First-principles data

At the r2SCAN+U with independent particles and HSE06's gap, where absorption reaches 1 per μm level, NiMg3O4 (Pm-3m, no. 221) (gap: HSE06, wavelength: 589, thickness: 500) (remark: by direct transitions alone, 0.40 eV above the indirect gap) shows a photon energy at which the absorption coefficient reaches 1 μm⁻¹ of 5.48 eV. At the r2SCAN with independent particles and HSE06's gap, where absorption reaches 1 per μm level, BaAg2SnS4 (I222) (gap: HSE06, wavelength: 589, thickness: 500) (remark: by direct transitions alone, 1.40 eV above the indirect gap) shows a photon energy at which the absorption coefficient reaches 1 μm⁻¹ of 2.80 eV. According to r2SCAN+rVV10 with independent particles and HSE06's gap, where absorption reaches 1 per μm, Sc2Ti3O9 (C2/m) (gap: HSE06, wavelength: 589, thickness: 500) (remark: by direct transitions alone, 0.70 eV above the indirect gap) has a photon energy at which the absorption coefficient reaches 1 μm⁻¹ of 3.70 eV. At the r2SCAN with independent particles and HSE06's gap, where absorption reaches 1 per μm level, MgZn3O4 (Cm) (gap: HSE06, wavelength: 589, thickness: 500) shows a photon energy at which the absorption coefficient reaches 1 μm⁻¹ of 3.13 eV. At the r2SCAN+U with independent particles and HSE06's gap, where absorption reaches 1 per μm level, double perovskite WMnBa2O6 (gap: HSE06, wavelength: 589, thickness: 500) shows a photon energy at which the absorption coefficient reaches 1 μm⁻¹ of 3.46 eV. At the r2SCAN with independent particles and HSE06's gap, where absorption reaches 1 per μm level, MgGeAs2 (I-42d, no. 122) (gap: HSE06, wavelength: 589, thickness: 500) shows a photon energy at which the absorption coefficient reaches 1 μm⁻¹ of 1.72 eV. According to r2SCAN with independent particles and HSE06's gap, where absorption reaches 1 per μm, Y2CS (R-3m) (gap: HSE06, wavelength: 589, thickness: 500) (remark: by direct transitions alone, 0.31 eV above the indirect gap) has a photon energy at which the absorption coefficient reaches 1 μm⁻¹ of 0.74 eV. At the r2SCAN with independent particles and HSE06's gap, where absorption reaches 1 per μm level, Al2Sr3P4 (C2/c, no. 15) (gap: HSE06, wavelength: 589, thickness: 500) (remark: 0.60 eV above the gap) shows a photon energy at which the absorption coefficient reaches 1 μm⁻¹ of 2.55 eV. At the r2SCAN+rVV10 with independent particles and G0W0's gap, where absorption reaches 1 per μm level, Re3Se4Cl (P-1, no. 2) (gap: G0W0, wavelength: 589, thickness: 500) (remark: by direct transitions alone, 0.19 eV above the indirect gap) shows a photon energy at which the absorption coefficient reaches 1 μm⁻¹ of 2.11 eV. According to r2SCAN with independent particles and HSE06's gap, where absorption reaches 1 per μm, AlMgLiF6 (P321, no. 150) (gap: HSE06, wavelength: 589, thickness: 500) has a photon energy at which the absorption coefficient reaches 1 μm⁻¹ of 10.47 eV. At the r2SCAN with independent particles and HSE06's gap, where absorption reaches 1 per μm level, Ag2GeO3 (P2_12_12_1, no. 19) (gap: HSE06, wavelength: 589, thickness: 500) shows a photon energy at which the absorption coefficient reaches 1 μm⁻¹ of 1.34 eV. At the r2SCAN with independent particles and HSE06's gap, where absorption reaches 1 per μm level, HgGd2S4 (Fd-3m, no. 227) (gap: HSE06, wavelength: 589, thickness: 500) shows a photon energy at which the absorption coefficient reaches 1 μm⁻¹ of 1.22 eV. At the r2SCAN with independent particles and HSE06's gap, where absorption reaches 1 per μm level, CaGaO4B (Ccc2, no. 37) (gap: HSE06, wavelength: 589, thickness: 500) (remark: by direct transitions alone, 0.21 eV above the indirect gap) shows a photon energy at which the absorption coefficient reaches 1 μm⁻¹ of 6.05 eV. According to r2SCAN+U with independent particles and HSE06's gap, where absorption reaches 1 per μm, VScO3 (Ibca, no. 73) (gap: HSE06, wavelength: 589, thickness: 500) (remark: by direct transitions alone, 0.23 eV above the indirect gap) has a photon energy at which the absorption coefficient reaches 1 μm⁻¹ of 2.77 eV. At the r2SCAN with independent particles and HSE06's gap, where absorption reaches 1 per μm level, Cu2MgSiS4 (Pmn21) (gap: HSE06, wavelength: 589, thickness: 500) shows a photon energy at which the absorption coefficient reaches 1 μm⁻¹ of 3.32 eV. According to r2SCAN with independent particles and HSE06's gap, where absorption reaches 1 per μm, AlGaS3 (Cc, no. 9) (gap: HSE06, wavelength: 589, thickness: 500) has a photon energy at which the absorption coefficient reaches 1 μm⁻¹ of 3.45 eV. At the r2SCAN with independent particles and HSE06's gap, where absorption reaches 1 per μm level, ordered Cu2Cd0.875Zn0.125SiS4 (Cm, no. 8) (gap: HSE06, wavelength: 589, thickness: 500) shows a photon energy at which the absorption coefficient reaches 1 μm⁻¹ of 2.57 eV. At the r2SCAN with independent particles and HSE06's gap, where absorption reaches 1 per μm level, BaGe2O5 (Cmce, no. 64) (gap: HSE06, wavelength: 589, thickness: 500) shows a photon energy at which the absorption coefficient reaches 1 μm⁻¹ of 4.21 eV. According to r2SCAN with independent particles and HSE06's gap, where absorption reaches 1 per μm, CdNa2S2 (P3m1, no. 156) (gap: HSE06, wavelength: 589, thickness: 500) has a photon energy at which the absorption coefficient reaches 1 μm⁻¹ of 2.12 eV. At the r2SCAN+U with independent particles and HSE06's gap, where absorption reaches 1 per μm level, Ni2SiO4 spinel (gap: HSE06, wavelength: 589, thickness: 500) (remark: 0.39 eV above the gap) shows a photon energy at which the absorption coefficient reaches 1 μm⁻¹ of 5.32 eV. According to r2SCAN with independent particles and HSE06's gap, where absorption reaches 1 per μm, Si6O11(C4H10N2)(OH)2 (C2/c, no. 15) (gap: HSE06, wavelength: 589, thickness: 500) (remark: by direct transitions alone, 1.27 eV above the indirect gap) has a photon energy at which the absorption coefficient reaches 1 μm⁻¹ of 6.62 eV. According to r2SCAN with independent particles and HSE06's gap, where absorption reaches 1 per μm, Zn2BaO3 (Immm, no. 71) (gap: HSE06, wavelength: 589, thickness: 500) (remark: by direct transitions alone, 0.62 eV above the indirect gap) has a photon energy at which the absorption coefficient reaches 1 μm⁻¹ of 3.80 eV. At the r2SCAN with independent particles and HSE06's gap, where absorption reaches 1 per μm level, tetragonal InAgS2 (gap: HSE06, wavelength: 589, thickness: 500) shows a photon energy at which the absorption coefficient reaches 1 μm⁻¹ of 1.58 eV. According to r2SCAN with independent particles and HSE06's gap, where absorption reaches 1 per μm, CuBaSeF (P4/nmm, no. 129) (gap: HSE06, wavelength: 589, thickness: 500) has a photon energy at which the absorption coefficient reaches 1 μm⁻¹ of 2.83 eV.